First-principles data

YZrGe [No. 139]
functional: r2SCAN meta-GGA
site magnetic moment (max.): 0.19 Bohr magnetons
saturation magnetic polarisation J_s: 0.12 T
Fermi-level spin polarization magnitude: 4 %
energetic preference for ferromagnetism over the lowest-lying alternative ordering: 6 meV per magnetic atom

Hf8Sn7O32N [No. 69]
functional: r²SCANh
site magnetic moment (max.): 0.15 Bohr magnetons
saturation magnetic polarisation J_s: 0.02 T